Calculated properties

At the RPBE//rev-vdW-DF2 level, the reaction HF* → F* + H* on Si-terminated IrSi(011) (axes b < a < c) (remark: not checked against measurements) shows a reaction energy (each species adsorbed separately) of -1.52 eV. According to optB88-vdW//rev-vdW-DF2, the reaction Ru(chd)* → Ru* + chd* on Ru(10-11) (chd: 1,3-cyclohexadiene) (remark: this method puts whole depositions too far uphill) has a reaction energy (each species adsorbed separately) of -0.03 eV.